DFT results

[DD-PBE0] interstitial H in amorphous InGaZnO4 of low density (5.53 g/cm³), mean over samples, Fermi level at the conduction band minimum, against ½H2 (remark: a learned potential made the glass; the activation energy is too high, to judge by measurements): lowest formation energy plus long-range migration barrier (charge +1) = 0.85 eV